Calculated properties

crystal; symmetry; theory; remark; energy of mixing from K3TeF and K3TeH in the Pm-3m structure [meV/atom]
K9Te3HF2; P-3m1; PBE0; doubtful: it includes the strain energy of another functional's geometry; -0.349